First-principles data

Q: What does r2SCAN+rVV10 give for Ba2Cd2O2TeSe in P3m1?
A: The vibrational free energy at 50 K is 29 meV atom⁻¹, the vibrational free energy at 100 K is 23 meV atom⁻¹, the vibrational free energy at 200 K is -1 meV atom⁻¹, the vibrational free energy at 298 K is -36 meV atom⁻¹, the vibrational free energy at 600 K is -186 meV atom⁻¹ and the vibrational free energy at 1000 K is -443 meV atom⁻¹.

Task: estimate the r2SCAN+U result for MnCrVO4 in Imma.
Answer: distance to the convex hull 5 meV atom⁻¹ and density 4.81 g/cm^3

Q: What does HSE06 give for LiYSiO4 in P21/c?
A: The ion-clamped dielectric constant is 2.90, the refraction index is 1.70, the birefringence Δn is 0.056, the reflectance R (hν < Eg) is 0.068 and the αe is 7.67 Å³ per formula unit.

Q: What does r2SCAN give for BaCa2Ti2O7 in #139?
A: The distance to the convex hull is 26 meV atom⁻¹, the atomization energy per atom is 6.32 eV/atom and the density is 4.66 g/cm^3.

Task: estimate the r2SCAN with spin–orbit coupling result for electrons in the conduction band of Li2AuIn in #216 (remark: The undoped crystal's own electrons and holes change the coefficient by 10 μV/K or more up to 10²¹ per cm³ at 300 K, up to 10²¹ at 600 K and up to 10²¹ at 900 K, and the second set's often at heavier doping and lower temperature too. Those values hang on the overlap, and on giving electrons and holes the same relaxation time. r2SCAN can close a real gap. HSE06 gives these bands no gap).
Answer: peak thermoelectric power factor per relaxation time at 300 K 0.011 ×10¹⁰ W/(m K² s), peak thermoelectric power factor per relaxation time at 600 K 0.051 ×10¹⁰ W/(m K² s) and peak thermoelectric power factor per relaxation time at 900 K 0.12 ×10¹⁰ W/(m K² s)

Q: What does r2SCAN with spin–orbit coupling give for BaSrTe2 in R-3m?
A: The ratio of a-axis electrical conductivity to relaxation time at 900 K without doping is 0.00019 ×10¹⁸ per Ω m s and the undoped conductivity σ along lattice vector c divided by scattering time τ at 900 K is 0.00019 ×10¹⁸ per Ω m s.

Q: What does r2SCAN with spin–orbit coupling give for holes in NbSbF10 in #2 (remark: The holes are so heavy that they may hop rather than move in bands, which the calculation assumes)?
A: The Seebeck coefficient S at T = 600 K and doping concentration 1e+18 cm⁻³ is 848 μV K⁻¹, the Seebeck coefficient S at T = 600 K and doping concentration 1e+19 cm⁻³ is 649 μV K⁻¹, the Seebeck coefficient S at T = 600 K and doping concentration 1e+20 cm⁻³ is 451 μV K⁻¹ and the Seebeck coefficient S at T = 600 K and doping concentration 1e+21 cm⁻³ is 254 μV K⁻¹.

Task: estimate the r2SCAN with spin–orbit coupling result for IrPTe in #61 (remark: The undoped crystal's own electrons and holes change the coefficient by 10 μV/K or more up to 10¹⁸ per cm³ at 900 K, and the second set's often at heavier doping and lower temperature too. Those values hang on the gap, and on giving electrons and holes the same relaxation time. r2SCAN usually makes a gap too narrow. HSE06 gives these bands a gap of 1.54 eV).
Answer: intrinsic σ/τ at 600 K 0.00031 ×10¹⁸ per Ω m s and intrinsic σ/τ at 900 K 0.017 ×10¹⁸ per Ω m s

Q: What does r2SCAN give for CsVN2 in #227?
A: The Cs RMS displacement per axis at 298 K is 0.116 Å, the V RMS displacement per axis at 298 K is 0.063 Å and the N RMS displacement per axis at 298 K is 0.103 Å.

Task: estimate the HSE06 with spin–orbit coupling result for holes in Ba3In2O5Te in #123.
Answer: Seebeck coefficient S at T = 900 K and doping concentration 1e+18 cm⁻³ -126 μV K⁻¹, Seebeck coefficient S at T = 900 K and doping concentration 1e+19 cm⁻³ 209 μV K⁻¹, Seebeck coefficient S at T = 900 K and doping concentration 1e+20 cm⁻³ 265 μV K⁻¹ and Seebeck coefficient S at T = 900 K and doping concentration 1e+21 cm⁻³ 127 μV K⁻¹

Task: estimate the HSE06 result for Sm2Mo3O12 in C2/c.
Answer: ion-clamped dielectric constant 3.80, refraction index 1.95, birefringence Δn 0.045, reflectance R (hν < Eg) 0.104 and αe 27.4 Å³ per formula unit

Q: What does r2SCAN+rVV10 give for Cs7Cd3Br13 in #140?
A: The vibrational free energy at 50 K is 11 meV atom⁻¹, the vibrational free energy at 100 K is -1 meV atom⁻¹, the vibrational free energy at 200 K is -40 meV atom⁻¹, the vibrational free energy at 298 K is -91 meV atom⁻¹, the vibrational free energy at 600 K is -292 meV atom⁻¹ and the vibrational free energy at 1000 K is -618 meV atom⁻¹.